DFT results

(11-20)-oriented trigonal InAlNSb surface (space group #156), thickness t = 3.9 Å / r2SCAN+SOC / electron affinity (EA) 3.56 eV
(11-20)-oriented rhombohedral B2NP surface (space group #160), thickness t = 5.8 Å / rVV10 (remark: doubtful: the cells may differ in a second way, such as a distortion that only some of them made, so their differences needn't come from the stated change) / electron affinity (EA) 4.29 eV
monoclinic ordered W0.5Mo0.5Te2 (space group #12), 2D slab, 1 layer thick / PBEsol / electron affinity (EA) 3.65 eV
monoclinic ordered Bi2S0.5Se2.5 (space group #12), 2D slab, 1 layer thick / PBE+D3(BJ) / electron affinity (EA) 4.99 eV
(100)-oriented orthorhombic In2GaP3 surface (space group #44), thickness t = 6.0 Å / LDA / electron affinity (EA) 5.01 eV
(11-20)-oriented rhombohedral CdIn4As4S surface (space group #160), thickness t = 4.3 Å / r2SCAN+D3(BJ) / electron affinity (EA) 3.58 eV
(11-20)-oriented trigonal ordered CdSe0.5Te0.5 surface (space group #156), thickness t = 4.4 Å / LDA / electron affinity (EA) 3.74 eV
(010)-oriented wurtzite-derived MgGeN2 surface, thickness t = 16.6 Å / PBE / electron affinity (EA) 3.18 eV